compound  space group  method  result
monoclinic Fe(OH)Br  No. 12  r²SCAN+U+rVV10  mean Bader basin volume (Fe) 11.0 Å³; mean Bader basin volume (O) 14.2 Å³; mean Bader basin volume (H) 2.5 Å³; mean Bader basin volume (Br) 31.2 Å³
Ir3Te4Se2  C2/m  DFT-r2SCAN  states at the Fermi level 0.17 per eV per atom
LiFe6Ge5  R-3m  DFT-r2SCAN  mean Bader charge (Li) 0.88 e; mean Bader charge (Fe) 0.17 e; mean Bader charge (Ge) -0.38 e
monoclinic Fe2Ge3O8  No. 12  r²SCAN+U  elastic constant (C44) 95.1 GPa; elastic constant (C55) 54.5 GPa; elastic constant (C66) 28.7 GPa; elastic constant (C15) 6.6 GPa; elastic constant (C25) -15.9 GPa; elastic constant (C35) -58.9 GPa
tetragonal Ir4PdIn5  No. 123  DFT-r2SCAN  volume 16.9 Å³ per atom
monoclinic Rb3LaV2O8  No. 11  DFT-r2SCAN  formation energy -2.80 eV per atom
monoclinic Fr2Am3O6  No. 12  DFT-r2SCAN  formation energy -2.65 eV per atom
hexagonal SrIn4Sn  No. 191  DFT-r2SCAN  width of hyperbolic range 0.00 eV; mean interband ε2 from 800 to 2500 nm 67
orthorhombic CsGd2Ag3Se5  No. 63  r²SCAN+rVV10  gap slope with pressure 10.8 meV/GPa; calculated gap slope with log volume -0.52 eV; calculated least direct gap slope with log volume -0.52 eV; log moment slope with log volume 0.01; hydrostatic bulk modulus 47.8 GPa
cubic LaCuAgIn  No. 216  DFT-r2SCAN  states at the Fermi level per eV per atom of its element (La 5d) 0.62; states at the Fermi level per eV per atom of its element (La 4f) 0.053; states at the Fermi level per eV per atom of its element (Cu 3d) 0.082; states at the Fermi level per eV per atom of its element (Ag 4d) 0.043; states at the Fermi level per eV per atom of its element (In 5s) 0.012; states at the Fermi level per eV per atom of its element (In 5p) 0.46
tetragonal Y2PdAu3Ge4  No. 115  DFT-r2SCAN  absorption of a small sphere in water (400 to 700 nm) 18 μm²/μm³; absorption of a small sphere in water (700 to 1350 nm) 5.1 μm²/μm³
tetragonal BaIrCuGa2  No. 123  DFT-r2SCAN  resistivity times mean free path along worst axis 37.9 ×10⁻¹⁶ Ω m²